Calculated properties

1. *CH3CH2OH → *CH3CH2O + *H on CH2CHCH2*-precovered Ru(0001), 2.9 CH2CHCH2* nm⁻², 1.02 nm² of surface per periodic cell: RPBE//rev-vdW-DF2 (remark: it binds differently on the clean surface) transition-state energy relative to that on the clean surface, both referenced to the gas phase 0.16 eV
2. (CH3)2NNH2* → N(CH3)2* + NH2* on Mo(110) precovered with 10.7 F atoms/nm², 1.12 nm² of surface per periodic cell: r²SCAN+rVV10//rev-vdW-DF2 (remark: the same calculation in rev-vdW-DF2 missed its lab check on clean surfaces' barriers; the layer has a lower arrangement that the search missed; the layer rearranges into a higher form than its reference, and a lower one may exist) transition-state energy relative to that on the clean surface, both referenced to the gas phase 0.04 eV
3. reaction chd* → cyclo[CH2CHCHCHCHCH]* + H* on Ir(111) precovered with 2.5 Me-amd per nm², 1.61 nm² cell, Me-amd: N,N'-dimethylacetamidinate, chd: 1,3-cyclohexadiene: r²SCAN+rVV10//rev-vdW-DF2 (remark: the same calculation in rev-vdW-DF2 missed its lab check on clean surfaces' barriers; the clean surface's cell may differ in width) transition-state energy relative to that on the clean surface, both referenced to the gas phase 1.17 eV
4. reaction Ni(CH2CHCH2)(Cp)* → Ni(CH2CHCH2)* + (Cp)* on Ni-terminated δ-Ni2Si(100) (axes b < a < c) precovered with 1.9 CH2CHCH2 per nm², 1.05 nm² of surface per periodic cell: optB88-vdW//rev-vdW-DF2 (remark: the same calculation in rev-vdW-DF2 missed its lab check on clean surfaces' barriers; the layer rearranges into a higher form than its reference, and a lower one may exist; it binds differently on the clean surface) transition-state energy relative to that on the clean surface, both referenced to the gas phase 1.04 eV
5. the reaction Al(CH3)2Cl* → Al(CH3)2* + Cl* on Al/Ir-terminated IrAl(110) precovered with 3.9 Al per nm², 1.02 nm² cell: RPBE//rev-vdW-DF2 (remark: the clean surface's value is doubtful) transition-state energy relative to that on the clean surface, both referenced to the gas phase -0.61 eV
6. the reaction AlH(CH3)2* → Al(CH3)2* + H* on Al/Ni-terminated NiAl(110) precovered with 1.2 iPr-dad per nm², 1.64 nm² cell, iPr-dad: 1,4-diisopropyl-1,4-diazabutadiene: rev-vdW-DF2 (remark: this method missed its lab check on clean surfaces' barriers; the clean surface's cell may differ in width) transition-state energy relative to that on the clean surface, both referenced to the gas phase -0.08 eV
7. reaction Co(acac)2* → Co(CH3C(O)CHC(CH2)O)(acac)* + H* on Si-terminated CoSi2(111) precovered with 4.7 I per nm², 1.49 nm² cell, acac: acetylacetonate: RPBE//rev-vdW-DF2 (remark: the layer rearranges into a higher form than its reference, and a lower one may exist; it binds differently on the clean surface) transition-state energy relative to that on the clean surface, both referenced to the gas phase 1.96 eV
8. Si2H6* → SiH3SiH2* + H* step on NiSi(111) with Ni/Si termination and a dmap precoverage of 1.9 nm⁻², 1.54 nm² cell, dmap: 1-dimethylamino-2-propoxide: optB88-vdW//rev-vdW-DF2 (remark: the same calculation in rev-vdW-DF2 missed its lab check on clean surfaces' barriers; the layer has a lower arrangement that the search missed; the surface itself rearranges; the clean surface's cell may differ in width; the clean surface's value is doubtful) transition-state energy relative to that on the clean surface, both referenced to the gas phase 0.02 eV
9. surface reaction SiH4* → SiH3* + H* over PtSi(011), Si-terminated, axes b < a < c, with a preadsorbed Cl density of 6.3 per nm², 1.58 nm² of surface per periodic cell: rev-vdW-DF2 (remark: this method missed its lab check on clean surfaces' barriers; the surface itself rearranges; it binds differently on the clean surface) transition-state energy relative to that on the clean surface, both referenced to the gas phase 0.06 eV
10. reaction Rh(C2H4)2(acac)* → Rh(CH3C(O)CHC(CH2)O)(C2H4)2* + H* on Rh(111) precovered with 5.7 NH per nm², 1.57 nm² cell, acac: acetylacetonate: r²SCAN+rVV10//rev-vdW-DF2 (remark: the same calculation in rev-vdW-DF2 missed its lab check on clean surfaces' barriers; the barrier may be far too high, as the path may not begin at the reactant's lowest pose; the slab's lower magnetic state isn't used; it binds differently on the clean surface) transition-state energy relative to that on the clean surface, both referenced to the gas phase 2.01 eV
11. the reaction OH* → H* + O* on Ru/Si-terminated CsCl-type RuSi(110) precovered with 13.4 O per nm², 0.97 nm² cell: optB88-vdW//rev-vdW-DF2 (remark: the same calculation in rev-vdW-DF2 missed its lab check on clean surfaces' barriers; the layer has a lower arrangement that the search missed; the barrier may be too high, as the path starts above the reactants' lowest state; the surface itself rearranges; counts from the reactant's rearranged layer; the top may be too high, as its layer is in a higher form than the reactant's; may include a further rebuilding of the surface) transition-state energy relative to that on the clean surface, both referenced to the gas phase 0.24 eV
12. TiBr* → Ti* + Br* elementary step on the (110) facet of Al3Ti (Al termination, 5.7 Al(CH3)/nm² precoverage), 1.4 nm² of surface per periodic cell: r²SCAN+rVV10//rev-vdW-DF2 (remark: the same calculation in rev-vdW-DF2 missed its lab check on clean surfaces' barriers; the layer has a lower arrangement that the search missed; the barrier may be too high, as the path starts above the reactants' lowest state; the saddle has no imaginary mode on a rigid slab; counts from the reactant's rearranged layer; the top may be too high, as its layer is in a higher form than the reactant's; the search may have missed a lower arrangement of the layer) transition-state energy relative to that on the clean surface, both referenced to the gas phase -0.16 eV
13. reaction MoO2Cl2* + Si* → MoO2Cl* + SiCl* on Si-terminated Mo3Si(110) precovered with 11.8 O per nm², 1.35 nm² of surface per periodic cell: rev-vdW-DF2 (remark: this method missed its lab check on clean surfaces' barriers; the layer has a lower arrangement that the search missed; the barrier may be too high, as the path starts above the reactants' lowest state; the surface itself rearranges; the layer rearranges into a higher form than its reference, and a lower one may exist) transition-state energy relative to that on the clean surface, both referenced to the gas phase 5.10 eV
14. elementary step SiH2I2* → SiH2I* + I* on CoSi(100) (Co/Si termination) precovered with 5.1 I nm⁻², 1.17 nm² of surface per periodic cell: optB88-vdW//rev-vdW-DF2 (remark: the same calculation in rev-vdW-DF2 missed its lab check on clean surfaces' barriers; the layer rearranges into a higher form than its reference, and a lower one may exist; the search may have missed a lower arrangement of the layer; only an estimate, as no saddle converged; it binds differently on the clean surface) transition-state energy relative to that on the clean surface, both referenced to the gas phase 3.27 eV
15. surface step TiCl4* + H* → TiCl3* + HCl* on the Si-terminated (111) surface of C54 TiSi2 with 17.6 pre-adsorbed H per nm², 1.36 nm² of surface per periodic cell: r²SCAN+rVV10//rev-vdW-DF2 (remark: the same calculation in rev-vdW-DF2 missed its lab check on clean surfaces' barriers; the layer has a lower arrangement that the search missed; the barrier may be too high, as the path starts above the reactants' lowest state; the surface itself rearranges; the layer rearranges into a higher form than its reference, and a lower one may exist; the search may have missed a lower arrangement of the layer; may include a further rebuilding of the surface; it binds differently on the clean surface) transition-state energy relative to that on the clean surface, both referenced to the gas phase 1.14 eV
16. the reaction SiH3Cl* → SiH2Cl* + H* on Si-terminated MnP-type RhSi(011) (axes b < a < c) precovered with 15.2 F per nm², 1.58 nm² cell: RPBE//rev-vdW-DF2 (remark: the layer has a lower arrangement that the search missed; the surface itself rearranges; counts from the reactant's rearranged layer; the top may be too high, as its layer is in a higher form than the reactant's; may include a further rebuilding of the surface; the layer is metastable; a lower path, on which other bonds change too, may exist; only an estimate, as no saddle converged; a reactant or product has no intact minimum; it binds differently on the clean surface) transition-state energy relative to that on the clean surface, both referenced to the gas phase 3.04 eV
17. reaction Ru(acac)2(CO)2* → Ru(CH3C(O)CC(CH3)O)(acac)(CO)2* + H* on Al-terminated RuAl(100) precovered with 14.9 Al per nm², 1.61 nm² cell, acac: acetylacetonate: optB88-vdW//rev-vdW-DF2 (remark: the same calculation in rev-vdW-DF2 missed its lab check on clean surfaces' barriers; the layer is metastable; the clean surface was searched harder than the layer; it binds differently on the clean surface) transition-state energy relative to that on the clean surface, both referenced to the gas phase 3.24 eV
18. TaBr5* → TaBr4* + Br* over Si-terminated TaSi2(10-12) in the presence of 3.9 N(CH3)2 per nm², 1.53 nm² of surface per periodic cell: rev-vdW-DF2 (remark: this method missed its lab check on clean surfaces' barriers; the surface itself rearranges; it binds differently on the clean surface) transition-state energy relative to that on the clean surface, both referenced to the gas phase 1.92 eV